Formula & Symmetry & Functional & Cell volume per atom [A^3/atom] \\
\hline
Y2Hf2Zr3Ti & Fmm2 & PET-OMat-S (machine-learned potential) & 24 \\